Computed values

We ran r²SCAN on RhPdZn₂ [Fm3̄m, No. 225] and found that its electron occupation of the 4d subshell per rhodium atom is 8.8, its normalized first moment of the occupied Rh 4d projected density of states about E_F is -1.88 eV, its electron occupation of the 4d subshell per palladium atom is 9.5, its normalized first moment of the occupied Pd 4d projected density of states about E_F is -3.07 eV, its electron occupation of the 3d subshell per zinc atom is 10 and its normalized first moment of the occupied Zn 3d projected density of states about E_F is -6.97 eV.
We ran r²SCAN on HfCoPd₂ [P4/mmm, No. 123] and found that its Hf-5d N(E_F) per eV per Hf atom is 0.17, its Co-3d N(E_F) per eV per Co atom is 0.66 and its Pd-4d N(E_F) per eV per Pd atom is 0.13.
We ran r²SCAN on HfTaNiSi₂ [C2/m, No. 12] and found that its ρλ figure of merit along the worst transport axis is 30.5 ×10⁻¹⁶ Ω m².
When TiFePt₆ [P4/mmm, No. 123] is calculated with r²SCAN, the shortest Pt–Pt distance is 2.75 Å, the first-neighbor distance r(Ti–Pt) is 2.75 Å and the first-neighbor distance r(Fe–Pt) is 2.76 Å.